## a-InGaZnO₄ model prepared by cooling at 270 K/ps, O atom (neighbours Ga at 1.86 Å (which has 5 O), Ga at 1.87 Å (3 O), Zn at 1.95 Å (5 O); 3.23 Å from the defect) at an O vacancy (charge 0; the missing O was bonded to 1 In, 2 Ga and 1 Zn; nearest metals Ga at 1.5 Å, Zn at 1.7 Å, Ga at 2.4 Å, In at 2.5 Å and In at 3.5 Å), broadened by 1 eV, energy scale aligned to the experimental peak of ZnO
r²SCAN with a full core hole results
remark: not checked against measurements; a learned potential made the glass
peak cross-section of the O K-edge absorption (1st of 3 peaks): 1.18 Mb
peak cross-section of the O K-edge absorption (2nd of 3 peaks): 0.55 Mb
peak cross-section of the O K-edge absorption (3rd of 3 peaks): 0.53 Mb